{"compound": "interstitial H near the interface of amorphous Al2O3 on ZnO(11-20)", "system": "1.9 Å into the amorphous Al2O3 from interface 1, bonded to 1 O at charge +1, bonded to 1 Al at charge -1, Fermi level at the VBM of ZnO, against H2 molecules", "method": "DFT-r2SCAN", "remark": "one site in one model; not checked against measurements", "ΔHf (q = +1) [eV]": -2.01, "ΔHf (q = 0) [eV]": 2.27, "ΔHf (q = -1) [eV]": 3.10}
{"compound": "Co_5 cluster supported on bare rutile TiO2(110)", "system": "lowest heaped or upright form", "method": "r2SCAN+rVV10", "remark": "depends on the slab's thickness", "shortest Co-Co internuclear distance in the cluster [Å]": 2.25, "minimum distance to surface O atoms [Å]": 1.97, "qB(cluster) [e]": 1.70, "μ_spin(cluster), Hirshfeld [Bohr magnetons]": 10.3, "adhesion energy relative to the free cluster frozen in its supported geometry (positive = bound) [eV]": 6.84}
{"compound": "AsGa", "system": "Zn–Si complex (ZnGa–SiAs), charge -1, spin 1/2, about C3v symmetry, nucleus: As with 4 Ga at 2.45 to 2.48 Å, 3.95 Å from the atom with the most spin, mean of 3 alike", "method": "DD-PBE0 on HSE06 geometries", "remark": "the isotropic part lacks core polarization", "isotropic part of the ⁷⁵As hyperfine interaction [MHz]": 29.4, "⁷⁵As anisotropic hyperfine constant b (A∥ = a + 2b) [MHz]": 15.8}
{"compound": "Ge(111) with one F bonded to every outermost Ge atom", "system": "etch step Br2(g) → Br (on a further Ge) + Br (on the site's own Ge), with the surface's Ge-Ge and Ge-Ge (the named bond) parted (the first reaction of Br2 near the Ge-Ge back bond of (*Ge)2GeF2; once the site has reacted with 1 F2), 1.25 nm² cell", "method": "rev-vdW-DF2//r2SCAN+rVV10", "remark": "not checked against measurements; an adsorbed atom starts beneath the surface", "pre-reaction adsorption energy, negative for a bound state [eV]": -0.23, "reaction energy from the separated reactants to the product [eV]": -0.98}
{"compound": "the reaction Si2Cl6* → 2 SiCl3* on Ni-terminated δ-Ni2Si(100) (axes b < a < c) precovered with 22.9 Ni per nm²", "system": "1.05 nm² cell", "method": "rev-vdW-DF2", "remark": "this method missed its lab check on clean surfaces' barriers; the path may rise further; only an estimate, as no saddle converged; further bonds break past the saddle", "barrier height from the adsorbed reactant to the transition state [eV]": 0.20, "apparent activation energy relative to the gas-phase reactant [eV]": -1.00}
{"compound": "monoclinic HfO2", "space_group": "P2_1/c", "system": "Sr–S complex (SrHf–SO), charge +1, spin 1/2, on the O site with 3 Hf at a mean 2.08 Å, about C1 symmetry, nucleus: S with 2 O at 1.66 to 2.03 Å, 3 Hf at 2.49 to 3.31 Å and 1 Sr at 2.74 Å, part of the defect and with the most spin", "method": "DFT-HSE06", "remark": "this charge is never the stable one", "e²Qq/h of ³³S [MHz]": -49.1, "EFG asymmetry (Vxx − Vyy)/Vzz": 0.89, "Voronoi atomic spin population ρ [electrons]": 0.485, "net s-electron spin within the atom's projector augmented-wave sphere [electrons]": 0.045, "integrated p spin density inside the atomic PAW sphere [electrons]": 0.294, "d contribution to the site's PAW-sphere spin magnetisation [electrons]": 0.012}
{"compound": "monoclinic O2Zr", "space_group": "P2_1/c", "system": "La–Cl complex (LaZr–ClO), charge -1, spin 1/2, on the O site with 3 Zr at a mean 2.09 Å, about C1 symmetry, nucleus: O with 4 Zr at 2.13 to 2.30 Å, 3.76 Å from the atom with the most spin", "method": "PBEsol on HSE06 geometries", "isotropic ¹⁷O hyperfine constant A_iso [MHz]": 0.01, "¹⁷O anisotropic HFCC A_aniso (A∥ = A_iso + 2A_aniso) [MHz]": -2.36, "e²qQ/h for ¹⁷O [MHz]": -0.42, "Voronoi atomic spin population ρ [electrons]": 0.023}
{"compound": "non-crystalline In-Ga oxide of metal composition In:Ga = 1:2", "system": "Ga atom (bonded to 4 O; to 5 O without the defect; 2.47 Å from the defect) at interstitial H (charge -1; as a hydroxyl; nearest metals Ga at 2.4 Å, Ga at 2.5 Å, Ga at 2.5 Å, In at 2.9 Å and Ga at 3.2 Å)", "method": "LAK on r2SCAN geometries", "remark": "such values missed their lab check; a learned potential made the glass; metals trap two of the electrons, and in HSE06 such forms are almost never as stable as charge +1; the sign means little, as η is near 1", "gallium-71 quadrupolar coupling C_Q [MHz]": 16.7}
{"compound": "vapor-phase ligand metathesis of SnCl2 with SiH2I2 giving SnClI and SiH2ClI", "method": "ωB97M-V//ωB97X-D3(BJ)", "remark": "not checked against measurements", "ΔH‡ (298 K, singlet path, vs. separated reactants) [kJ/mol]": 35.8}
{"compound": "chlorine-passivated Si0.5Ge0.5(100)-2×1 surface (one Cl on each dimer atom)", "system": "Cl atom (bonded to Si of the surface) of reacted ClF3 (split into Cl (on Si) and 3 × F (on Si)), coverage 0.82 per nm²", "method": "PBEsol ΔSCF on r2SCAN+rVV10 geometries", "remark": "not checked against measurements; one random arrangement of the alloy; other products may be lower", "Cl 2p3/2 XPS peak shift in binding energy, referenced to Cl with 3 bonded F neighbours in ClF3 vapour [eV]": -7.29}
{"compound": "substrate-free HfO2 film with a thickness of 6 cation layers, cut parallel to the (111) plane of the polar Pca21 crystal", "system": "polar axis c, with 1 × (OH⁻ added on the positive face and H⁺ added on the negative face), doped with 2 La for Hf and 1 O vacancy per 45 Å² cell, dopants in the middle layers", "method": "r2SCAN+rVV10", "remark": "not checked against measurements; sensitive to the arrangement of H; the k-mesh can miss a band edge", "ionisation energy of the positively polarised face [eV]": 6.52, "E_vac − E_VBM at the negative polar surface [eV]": 5.99, "electron affinity E_vac − EC on the side with positive bound polarization charge [eV]": 2.42, "electron affinity (EA) on the face with negative polarisation charge [eV]": 1.89, "theoretical electronic band gap (counting any surface states) [eV]": 4.10}
{"compound": "amorphous In-Ga-Zn oxide (In:Ga:Zn = 3:2:1)", "system": "O atom (bonded to 2 In and 1 Ga; to 2 In and 2 Ga without the defect; 3.64 Å from the defect) at interstitial H (charge -1; as a hydroxyl; nearest metals Ga at 2.5 Å, In at 2.7 Å, In at 2.9 Å, In at 2.9 Å and In at 3.0 Å)", "method": "LAK on r2SCAN geometries", "remark": "such values missed their lab check; a learned potential made the glass; it may ionize in a larger cell; metals trap two of the electrons, and in HSE06 such forms are almost never as stable as charge +1; includes a lasting rearrangement of the glass", "C_Q(¹⁷O) [MHz]": 5.30}
{"compound": "α-cristobalite SiO2(101) with 4.9 F per nm², after adding 0.6 HF per nm²", "system": "recoil ejection of SiF(OH) from the surface, kick along the outward normal to the group SiF(OH) as a whole, which has 2 Si-O bonds to the surface and whose Si lies 1.47 Å below the highest atom, 1.63 nm² cell at 0 K, one trajectory after a recoil of 17.18 eV", "method": "r2SCAN molecular dynamics", "polar angle of the SiFO(OH) flight direction upon escape from the surface [degrees]": 38, "in-plane translational energy of SiFO(OH) on leaving the surface [eV]": 0.49, "rotation-vibration kinetic energy of the SiFO(OH) fragment as it breaks free of the surface [eV]": 1.42, "slab KE as the SiFO(OH) fragment clears the surface [eV]": 3.64, "maximum slab-atom displacement d_max as the SiFO(OH) clears the surface [Å]": 0.71}
{"compound": "orthorhombic PdSi", "space_group": "Pnma", "system": "suspended (100)-oriented film, 0.56 nm in thickness,, 8 atomic layers, both faces Si-terminated and cut 0.97 Å above the next Pd layer, 300 K, current along [001]", "method": "RPBE on rescaled r2SCAN geometries", "remark": "not checked against measurements", "ballistic conductance divided by width (Gb/W) [G₀/nm]": 3.21, "ballistic conductance normalised to cross-sectional area [×10¹⁵ S/m²]": 0.440, "Sharvin conductance per unit area relative to the bulk value": 0.995, "conductivity ratio σ/σ_bulk assuming equal, constant relaxation times": 0.458}
{"compound": "ordered Hf0.5Zr0.5O2", "space_group": "Pc", "system": "Ge replacing Hf (GeHf), net spin 1 μB at charge -1 and 0 μB at charge -2", "method": "HISS", "remark": "one charge is never the lowest (negative U); the host also self-traps holes; such values missed their lab check", "vertical emission energy for radiative capture of a hole by the defect in charge state -2 [eV]": 2.87, "vertical excitation energy from the VBM to the defect level, initial charge state -1 [eV]": 5.66}
{"compound": "Si(CH3)2(OH)–OSiH3 + H2PO4⁻(aq) (Si–O cleavage, low-k SiCOH cluster model)", "system": "3 further explicit waters, etchant at 1 mol/L, associative path", "method": "r2SCAN-D4/SMD//B3LYP-D4", "remark": "this method missed its lab check", "complexation free energy at 25 °C (reactant complex minus separated reactants) [kJ/mol]": 7.0, "free energy of intermediate 1 (adduct) at 25 °C with respect to the separated reactants [kJ/mol]": 87.0, "ΔG of TS2 vs. separated reactants (H transfer, 25 °C) [kJ/mol]": 87.8, "free energy of intermediate 2 (an adduct) with respect to the isolated reactants at 25 °C [kJ/mol]": 70.2, "ΔG(separated reactants → Si-O cleavage TS3) at 25 °C [kJ/mol]": 90.6, "ΔG of the product complex vs. separated reactants (25 °C) [kJ/mol]": 16.9}